an isolated neutral F–Y atom pair (state: lowest found, energy reference: free atoms) was studied in scalar-relativistic r2SCAN (remark: not checked against measurements), where its energy relative to the separated atoms at R = 0.45 Å equals 980.0 eV, its energy relative to the separated atoms at R = 0.5 Å equals 732.4 eV, its energy relative to the separated atoms at R = 0.6 Å equals 422.1 eV, its energy relative to the separated atoms at R = 0.7 Å equals 241.7 eV, its energy relative to the separated atoms at R = 0.8 Å equals 138.7 eV and its energy relative to the separated atoms at R = 0.9 Å equals 80.58 eV.